DFT results

At the SevenNet-0 (machine-learned potential) level, Cd6 La1 Y1 [#123] shows an E_f of -0.31 eV per atom.